Formula, Case, Method, Remark, Electronic free energy relative to AbC AcB stacking with 3×10¹³ electrons per cm² [meV per unit cell]
antiparallel PtS2 homobilayer with an interlayer registry midway between AbC AcB and AbC BaC, "bottom-up stacking notation, uppercase anions, clamped-ion calculation with symmetric dual-gate doping and 300 K carriers", LDA, not checked against measurements, 28.57
an antiparallel bilayer of ZrSe2 midway between AbC AcB and AbC BaC stacking, "sites lettered from the bottom, anions in capitals, doped by two symmetric gates, carriers at 300 K, atoms held fixed", rev-vdW-DF2 with spin-orbit coupling, not checked against measurements, 12.82